Calculated properties

Within transition-state theory on optB88-vdW//r2SCAN+rVV10, methoxo(methyl)bis(methylcyclopentadienyl)hafnium adsorbed on a full inhibitor layer of butylphosphonic acid (bound by BuPO3H2 + OH* → PC4H10O3* + H2O; 3.4 per nm²), less one molecule per cell, on amorphous SiO2 with 4.1 OH per nm² (1.45 nm² cell) (remark: not checked against measurements; a better pose may have been missed; one patch of a glass that a learned potential made; the slab has a lower form; with estimated vibrations) is found to have an Arrhenius activation energy for molecular desorption (250 °C) of 1.17 eV, a 150 °C rate constant for desorption as the intact molecule, as log10(k/s⁻¹) of 4.8, a 250 °C rate constant for desorption as the intact molecule, as log10(k/s⁻¹) of 7.5 and a 350 °C rate constant for desorption as the intact molecule, as log10(k/s⁻¹) of 9.3. Within CCSD(T)//ωB97X-D3(BJ), dissociative electron capture by gaseous PI3 to give PI2⁻ and atomic iodine (remark: not checked against measurements) is found to have a thermochemical threshold Eth(0 K) of -0.33 eV. Within HSE06, aluminum on a lattice site adjacent to a single vacancy in diamond cubic silicon (Fd-3m, cubic) (total magnetic moment 0 μB for q = +1 and 1 μB for q = 0) (remark: such values missed their lab check) is found to have a luminescence band width at 0 K for capture of an electron by the defect with charge +1 of 0.09 eV and a PL FWHM (0 K, hole capture, initial charge 0) of 0.06 eV. an O vacancy near the interface of amorphous Al2O3 on amorphous InGaZn4O7 (2.1 Å into the amorphous Al2O3 from interface 2, total charge +1, reaction: H in the O vacancy → the vacancy + H on a nearby anion) was studied in HISS (remark: one path at one site in one model; the reactants have a lower arrangement; not checked against measurements), where its forward barrier height equals 1.44 eV and its reaction energy equals 0.14 eV. A calcium-for-silicon substitution in zinc-blende GeSi (F-43m, cubic) (ordered host, charge-neutral defect with calcium relaxed off-center, defect density 1E20/cm³) was studied in PBEsol (partly with r2SCAN force constants) + T-matrix and Boltzmann transport (remark: the same calculation in r2SCAN missed its lab check; rough, as its electronic state depends on the k-points; the real, disordered material conducts heat much less well; rough, as an atom is too loosely held to be harmonic; rough, as it relaxed to another structure than r2SCAN's; that move may be an artifact of one k-point; rough, as its distortion may be an artifact of one k-point; sensitive to a small gap between the defect's levels), where its lattice thermal conductivity at 300 K with defect scattering from the mass difference only equals 105 W/(m K) and its κ_lat at 300 K with the defect modeled as a pure force-constant perturbation equals 19.9 W/(m K). wurtzite Al0.75Sc0.25N containing 16.7 at.% lanthanum relative to total cations ((0001) film, εxx = εyy = +3%, single SQS cell (Al28Sc12La8N48)) was studied in r2SCAN+rVV10 (remark: not checked against measurements), where its low-frequency dielectric constant for E ⊥ c, clamped cell equals 13.44 and its static dielectric constant along c at fixed strain equals 17.34. Within rev-vdW-DF2, Cl-precovered Rh(111) (4.0 Cl per nm²) with adsorbed H2 (supercell area of 1.01 nm²) is found to have a net Bader charge of the adsorbate of 0.04 e, a change in surface work function after adsorption of -0.11 eV and an ω_max of the adsorbate (harmonic) of 2457 cm^-1. Within r2SCAN, the monoclinic P21/c phase of HfO2 with 25% of its cations replaced by Zr plane by plane in adjacent cation planes normal to a of the polar phase (fully relaxed Hf24Zr8O64 supercell) (remark: not checked against measurements) is found to have a ΔE vs. Pca2_1 of -58.7 meV per formula unit. Within RPBE on rescaled rev-vdW-DF2 geometries, Cu in place of one Si atom in the top plane of the Si-terminated MnP-type RhSi(011) surface (indices refer to a cell with b < a < c) (remark: the same calculation in rev-vdW-DF2 missed its lab check on pure metals) is found to have an E_f(Cu_Si) with respect to solid Cu and Si of 1.71 eV and an energy change on moving the impurity to this site from an equivalent site 4.2 Å below the surface of -0.69 eV. Within DD-PBE0 on HSE06 geometries, an iron-for-gallium substitution adjacent to a gallium monovacancy in α-gallium nitride (charge -2, spin 3, about C1 symmetry, nucleus: N with 1 Fe at 1.84 Å and 2 Ga at 1.86 to 1.87 Å, 1.84 Å from the atom with the most spin) is found to have an isotropic ¹⁴N hfcc of 5.74 MHz, a ¹⁴N anisotropic hyperfine constant b (A∥ = a + 2b) of 1.23 MHz and an integrated spin magnetization in the atom's Voronoi volume of 0.361 electrons. Within LAK on r2SCAN geometries, a Ga atom (bonded to 4 O and 1 H; to 4 O without the defect; 2.00 Å from the defect) at interstitial H (charge -1; as H on metal; nearest metals Ga at 1.6 Å, Ga at 2.0 Å, Ga at 2.8 Å, Zn at 3.3 Å and In at 3.4 Å) in low-density non-crystalline InGaZnO4 (mass density 4.75 g/cm³) (remark: such values missed their lab check; a learned potential made the glass; usually not the lowest form at this charge) is found to have a ⁷¹Ga quadrupole coupling C_Q (eQV_zz/h) of -16.6 MHz. Within PBE0-D3(BJ)//ωB97X-D3(BJ), the gas-phase dissociative electron attachment e⁻ + SnCpMe3 → SnMe3⁻ + Cp (remark: not checked against measurements) is found to have a thermochemical threshold Eth(0 K) of 0.92 eV. The reaction RuCpEt(CO)2 → Ru(C5H5)(CO)2* + Et* (RuCpEt(CO)2 = dicarbonyl(cyclopentadienyl)(ethyl)ruthenium) on a-HfO2 with an OH site density of 6.7 sites/nm² (surface cell area 1.19 nm²) was studied in HSE06-D3(BJ)//r2SCAN+rVV10 (remark: not checked against measurements; one patch of a glass that a learned potential made), where its ΔE, separated reactants → adsorbed products equals 0.13 eV. the reaction Co(CH3NC(CH3)NCH2)(Me-amd)* → Co(Me-amd)* + CH3NC(CH3)NCH2* on Co(0001) (Me-amd: N,N'-dimethylacetamidinate) was studied in optB88-vdW//rev-vdW-DF2 (remark: the same calculation in rev-vdW-DF2 missed its lab check), where its ETS − EIS, with the adsorbed reactant as initial state equals 0.89 eV. Within PBEsol on r2SCAN+rVV10 geometries, the perovskite compound SrTiO3 ((001) film at 0% biaxial strain, space group Cc, pseudocubic axes a ≤ b) (remark: this method missed its lab check; its symmetry isn't settled) is found to have an ε∞ along a of 6.21, an ε∞ along b of 6.21 and an ε∞ (E ∥ c) of 6.22. F on C's site in 3C-SiC (F-43m) (3C polytype, charge +2, spin 1/2, about C3v symmetry, nucleus: Si with 1 F at 1.82 Å and 3 C at 1.83 Å, 3.54 Å from the atom with the most spin) was studied in PBEsol on HSE06 geometries (remark: probably depends on the cell's size; the isotropic part lacks core polarization), where its isotropic hyperfine interaction with the ²⁹Si nucleus equals -6.33 MHz and its ²⁹Si dipolar hyperfine coupling T (A∥ = a_iso + 2T) equals -5.16 MHz. An H atom (neighbours Ga at 1.63 Å (which has 4 O), In at 1.93 Å (5 O); nearest O at 2.39 and 2.54 Å) at an O vacancy holding one H (charge -1; as H on metal; the missing O was bonded to 2 In and 2 Ga; nearest metals Ga at 1.8 Å, Ga at 2.2 Å, In at 2.3 Å, In at 2.3 Å and Ga at 3.4 Å) in amorphous In-Ga-Zn oxide (In:Ga:Zn = 4:1:1) was studied in LAK on r2SCAN geometries (remark: such values missed their lab check, which had only other elements; a learned potential made the glass; the structure isn't a minimum in HSE06; it may ionize in a larger cell; metals trap two of the electrons, and in HSE06 such forms are almost never as stable as charge +1), where its C_Q(²H) equals 0.076 MHz and its EFG asymmetry parameter η equals 0.25. Within harmonic transition-state theory on rev-vdW-DF2, the reaction cyclo[C(CHCH)CHCHCHCH]* → cyclo[C(CHC)CHCHCHCH]* + H* on Ru(0001) (remark: this method missed its lab check on barriers) is found to have a log10 of the forward rate constant in s⁻¹ at 200 °C of 10.5, a log10 of the forward rate constant in s⁻¹ at 300 °C of 11.0, a log10 of the forward rate constant in s⁻¹ at 400 °C of 11.4 and a log10 of the backward rate constant in site⁻¹ s⁻¹ at 300 °C and unit coverages of 8.0. a 4-layer stack of WSe2 in AbA BcB CaC AbA stacking (sites lettered from the bottom, anions in capitals) was studied in HSE06 on r2SCAN+rVV10 geometries (remark: not checked against measurements), where its share of the CBM partial charge density in layer 1 from the bottom equals 27 %, its share of the CBM partial charge density in layer 2 from the bottom equals 41 %, its share of the CBM partial charge density in layer 3 from the bottom equals 25 % and its share of the CBM partial charge density in layer 4 from the bottom equals 7 %. strontium- and silicon-codoped wurtzite GaN, with 8.33% and 8.33% of cation sites occupied, respectively (no applied stress, one SQS realization with cell contents Ga40Sr4Si4N48) was studied in PBEsol (remark: not checked against measurements), where its a equals 3.221 Å and its cell length c equals 5.251 Å. the fifth transition state in the aqueous cleavage of the Si-N bond of Si(NH2)(OH)2-NH2 (a cluster model of silicon nitride) by OH⁻ (3 further explicit waters, etchant at 1 mol/L, associative path; at this point: H transfer) was studied in B3LYP-D4/C-PCM, where its length of the Si–N bond to the leaving group equals 2.042 Å and its imaginary frequency (absolute value) equals 753 cm^-1. Within ωB97M(2)//PBE0-D3(BJ), the gas-phase reaction Fe(cod)(CO)3 → Fe(CO)3 + cod (cod: 1,5-cyclooctadiene) (remark: not checked against measurements; far from the other functionals) is found to have a bond dissociation enthalpy at 298 K of 375.0 kJ mol⁻¹. B solute at the Σ5(001) twist GB in bcc Mo (interstitial dopant, areal concentration 1.01×10¹⁸ m⁻²) was studied in PBEsol + Landauer transport (remark: the same calculation in r2SCAN missed its lab check on pure metals' clean boundaries; may not be converged), where its solute contribution to the specific grain boundary resistance equals 0.020 fΩ m², its specific resistance equals 1.09 fΩ m², its mean electron reflectivity equals 58.1 % and its Landauer conductance per unit cross-sectional area equals 0.5338 ×10¹⁵ S/m². the reaction Al(N(CH3)2)2(Cp)* → Al(N(CH3)2)(Cp)* + N(CH3)2* on Al-terminated RuAl(100) was studied in optB88-vdW//rev-vdW-DF2 (remark: the same calculation in rev-vdW-DF2 missed its lab check), where its ETS − EIS, with the adsorbed reactant as initial state equals 0.81 eV and its TS energy vs. gas-phase reactant equals -2.40 eV. A carbon-for-germanium substitution in cristobalite-like germanium diselenide (I-42d, tetragonal) was studied in HSE06 (remark: a further charge may be stable; the carriers may be the host's own), where its lowest stable net charge equals -2 e. Within optB88-vdW//rev-vdW-DF2, the reaction SiH4* → SiH3* + H* on Si-terminated tetragonal MoSi2(112) precovered with 12.1 O per nm² (1.24 nm² cell) (remark: the same calculation in rev-vdW-DF2 missed its lab check on clean surfaces' barriers; the layer has a lower arrangement that the search missed; the barrier may be too high, as the path starts above the reactants' lowest state; the surface itself rearranges; the layer rearranges into a higher form than its reference, and a lower one may exist; may include a further rebuilding of the surface; it binds differently on the clean surface) is found to have a change in apparent activation energy relative to the clean surface, both measured from the gas phase of 0.75 eV. Within r2SCAN, the Σ13 (320)[001] symmetric tilt grain boundary in rutile SnO2 (remark: may depend on the cell's size) is found to have a r_min(O–O) of 2.56 Å, a smallest O-Sn interatomic separation of 1.98 Å and a r_min(Sn–Sn) of 3.20 Å. gaseous GeCl3(OAc) (name: (acetato)trichlorogermane) was studied in ωB97M-V//ωB97X-D3(BJ), where its contribution of chlorine 3p atomic orbitals to the molecular orbital holding the excess electron in the relaxed anion equals 47 %, its contribution of germanium 4s atomic orbitals to the molecular orbital holding the excess electron in the relaxed anion equals 30 %, its contribution of germanium 4p atomic orbitals to the molecular orbital holding the excess electron in the relaxed anion equals 14 %, its contribution of oxygen 2p atomic orbitals to the molecular orbital holding the excess electron in the relaxed anion equals 4 % and its r_rms (added-electron orbital, anion at its optimized geometry) equals 2.2 Å. the antipolar Pbca phase of Hf0.5Zr0.5O2 with 12.5% cation-site Al and 6.25% anion-site F substitution (no applied stress, one SQS realization with cell contents Hf14Zr14Al4O60F4) was studied in r2SCAN+rVV10, where its ECN(O) equals 3.3, its mean bond length around O equals 2.097 Å, its ECN(F) equals 2.1 and its mean bond length around F equals 2.131 Å. SiCl4* on W(110) was studied in detailed balance with unit sticking on rev-vdW-DF2 (remark: this method missed its lab check on binding energies), where its log10(kd/s⁻¹) for desorption at 200 °C equals 10.1, its log10(kd/s⁻¹) for desorption at 300 °C equals 11.0 and its log10(kd/s⁻¹) for desorption at 400 °C equals 11.6. gaseous TaCl4(dmp) (name: tetrachloro(3-dimethylaminopropyl)tantalum) was studied in ωB97M-V//ωB97X-D3(BJ), where its E(anion, optimized) − E(anion, neutral geometry) equals -0.28 eV. Nb4N5 (I4/m, tetragonal) (at the r2SCAN equilibrium geometry) was studied in PBEsol, where its Fermi velocity averaged over the Fermi surface equals 7.63 ×10⁵ m/s.